Computed values

hexagonal intermetallic Li2SrTl3 in #191 was studied in DFT-r2SCAN, where its highest Γ-point phonon frequency without LO–TO splitting equals 361 1/cm and its min. optical phonon freq. equals -21 1/cm.
KLiF2 in I-42d was studied in r²SCAN, of the electrons alone, at long wavelengths, where its refractive index equals 1.393 and its optical birefringence equals 0.005.
PtP2S7 in C2 was studied in rev-vdW-DF2, where its magnetic moment equals 0.00 μB per atom.
I-copper tungsten sulfide was studied in DFT-r2SCAN, where its magnetic moment equals 0.00 μB per atom.
Within r²SCAN+rVV10, tetragonal CsSb2Br7 in #139 is found to have a theoretical energy gap of 0.47 eV.
tetragonal Th2SbN2 in #139 was studied in r²SCAN+rVV10, where its width of the hyperbolic energy window equals 1.15 eV, its chroma equals 16, its L* equals 52, its a* (redness/greenness) equals 0.00, its CIELAB yellow-blue coordinate b* equals -16 and its minimum principal-axis plasma energy ħω_p,min equals 0.40 eV.
Ag2HgF4 in P43212 was studied in an independent-particle absorption spectrum (r²SCAN+rVV10, shifted to HSE06's gap), where its high-frequency dielectric constant ε∞ in the independent-particle approximation equals 3.71, its zero-frequency birefringence at the independent-particle level equals 0.042, its index of refraction n(λ → ∞) at the independent-particle level equals 1.93, its spread in the absorption edge across light polarizations equals 0.10 eV and its theoretical optical absorption edge minus bandgap equals 0.55 eV.
cubic RhBa2SbO6 in #225 was studied in DFT-r2SCAN, where its atomic volume equals 13.4 Å³/atom.